Simulation summary

Within rev-vdW-DF2, the band of the symmetric C-H stretch of CH3 bonded to Si (3 modes per cell) at the reacting site before the step O-SiMe3* + SiH2Cl2 → O-SiH2Cl* + SiMe3Cl (earlier: SiMe3(NMe2) binds at O-H and loses NMe2 as HNMe2) on α-cristobalite SiO$_2$(101) with a single-silanol density of 4.9 nm⁻² (1.6 nm² surface cell) (remark: not checked against measurements) is found to have an IR intensity per cell from the dynamic dipole normal to the surface of 2.5 km/mol.